Simulation summary

We ran r2SCAN ΔSCF on r2SCAN+rVV10 geometries on a surface Ta atom (bonded to 6 N; 4.1 Å below the surface's top heavy atom; one of 12 alike) of θ-TaN(0001), with a full layer of NH in the places of the next N (remark: its lab check passed, but had no case like this; an idealized termination; the slab is probably too thin, so it may be 0.4 eV off; its calibration, in a metal, may not carry over) and found that its Fermi-referenced Ta 4f7/2 XPS binding energy calibrated to a single measured peak is 22.97 eV.
We ran r2SCAN on an O atom (bonded to 2 Ga and 1 Zn; 3.36 Å from the defect) at interstitial H (charge -1; as a hydroxyl; nearest metals Ga at 2.3 Å, Zn at 2.4 Å, In at 2.6 Å, Zn at 2.9 Å and In at 3.0 Å) in low-density a-InGaZnO4 (ρ = 4.75 g/cm³) (remark: not checked against measurements; a learned potential made the glass; metals trap two of the electrons, and in HSE06 such forms are almost never as stable as charge +1; without the cell's charged background, about 0.2 eV higher per unit of positive charge; with the core hole its sign may differ) and found that its initial-state chemical shift of the O 1s binding energy from its mean in the defect-free film is 0.54 eV and its initial-state ΔBE(O 1s) vs. the same atom without the defect is 0.01 eV.
When substitutional Ag at the Al site 4.4 Å below the Al/Ir-terminated IrAl(110) surface is calculated with rev-vdW-DF2 (remark: this method missed its lab check on pure metals), the substitution energy of Ag for Al relative to bulk Ag and bulk Al is 3.33 eV.
We ran rev-vdW-DF2 on CH2N(CH2)CH2C(CH2)O* → CH2C(CH2)O* + CH2NCH2* on Cu(111) (remark: this method missed its lab check) and found that its activation energy from the adsorbed reactant is 0.96 eV.
We ran LDA + Kubo-Greenwood on PBEsol geometries on randomly located nitrogen vacancy defects (V_N) in cubic zirconium(III) nitride (ZrN) (space group Fm-3m) (2.9 per 100 lattice sites, or 6% of the N sites, atoms at rest, averaged over directions) (remark: not checked against measurements) and found that its residual electrical resistivity is 32.0 μΩ cm and its concentration-normalised residual resistivity of the defects is 11 μΩ cm per % of sites.
We ran BEEF-vdW on rescaled rev-vdW-DF2 geometries on substitutional I at the Al site 2.5 Å below the Al/Sc-terminated Al3Sc(111) surface (remark: the same calculation in rev-vdW-DF2 missed its lab check on pure metals; metastable, as the impurity lies over 1 eV lower away from the site) and found that its substitution energy of I for Al (I referenced to gas-phase HI minus ½ H2, Al to solid Al) is 1.93 eV and its energy change on moving the impurity to this site from an equivalent site 4.9 Å below the surface is -0.44 eV.
When cleavage of the NiCl(PH3)–Cl bond in gas-phase NiCl2(PH3) is calculated with CCSD(T)//ωB97X-D3(BJ) (remark: not checked against measurements), the bond dissociation energy at 0 K is 2.75 eV.
We ran HSE06 on Mg replacing Si paired with a vacant C site in 4H-carborundum (4H polytype, charge +1, spin 1/2, on the hexagonal site of Si and the quasi-cubic site of C, about C1 symmetry, nucleus: C with 3 Si at 1.85 to 1.86 Å and 1 Mg at 2.21 Å, with the most spin) and found that its A_iso(¹³C) is 46.8 MHz, its dipolar ¹³C hyperfine coupling constant T (A∥ = a_iso + 2T) is 50.5 MHz, its atomic spin population (Voronoi partitioning) is 0.539 electrons, its s contribution to the site's PAW-sphere spin magnetisation is 0.016 electrons and its l = 1 component of the spin population in the atom's PAW sphere is 0.284 electrons.